{"formula": "Ruddlesden-Popper barium orthostannate", "sg": "I4/mmm", "xc": "r²SCAN+rVV10 with independent particles and HSE06's gap, at long wavelengths", "long-wave birefringence by independent particles": 0.040, "long-wave refractive index by independent particles": 1.95}
{"formula": "Hg6(PF6)Te4F3", "sg": "I4/m", "xc": "r²SCAN with independent particles and HSE06's gap, at long wavelengths", "long-wave birefringence by independent particles": 0.043, "long-wave refractive index by independent particles": 2.26}
{"formula": "K2Al2Sb2O7", "sg": "P-3m1", "xc": "r²SCAN with independent particles and HSE06's gap, at long wavelengths", "long-wave birefringence by independent particles": 0.060, "long-wave refractive index by independent particles": 1.76}
{"formula": "CsBr2Cl", "sg": "Pnma", "xc": "r²SCAN+rVV10 with independent particles and HSE06's gap, at long wavelengths", "long-wave birefringence by independent particles": 0.582, "long-wave refractive index by independent particles": 1.97}
{"formula": "TiNbSbO6", "sg": "P-1", "xc": "r²SCAN with independent particles and HSE06's gap, at long wavelengths", "long-wave birefringence by independent particles": 0.096, "long-wave refractive index by independent particles": 2.34}
{"formula": "Sn2ClF3", "sg": "P2_13", "xc": "r²SCAN with independent particles and HSE06's gap, at long wavelengths", "long-wave birefringence by independent particles": 0.000, "long-wave refractive index by independent particles": 1.94}
{"formula": "ScSCl", "sg": "Pmmn", "xc": "r²SCAN with independent particles and HSE06's gap, at long wavelengths", "long-wave birefringence by independent particles": 0.232, "long-wave refractive index by independent particles": 2.19}
{"formula": "AgRbBr2", "sg": "Cmcm", "xc": "r²SCAN+rVV10 with independent particles and HSE06's gap, at long wavelengths", "long-wave birefringence by independent particles": 0.040, "long-wave refractive index by independent particles": 1.82}
{"formula": "SrGaGeH", "sg": "P3m1", "xc": "r²SCAN with independent particles and r²SCAN's gap, at long wavelengths", "long-wave birefringence by independent particles": 0.634, "long-wave refractive index by independent particles": 3.68}
{"formula": "KMg4As3", "sg": "R-3m", "xc": "r²SCAN+rVV10 with independent particles and r²SCAN+rVV10's gap, at long wavelengths", "long-wave birefringence by independent particles": 0.042, "long-wave refractive index by independent particles": 2.71}
{"formula": "Mo2Hg2O7", "sg": "P-1", "xc": "r²SCAN with independent particles and HSE06's gap, at long wavelengths", "long-wave birefringence by independent particles": 0.341, "long-wave refractive index by independent particles": 2.16}
{"formula": "antifluorite K2O", "sg": "Fm-3m", "xc": "r²SCAN with independent particles and HSE06's gap, at long wavelengths", "long-wave birefringence by independent particles": 0.000, "long-wave refractive index by independent particles": 1.69}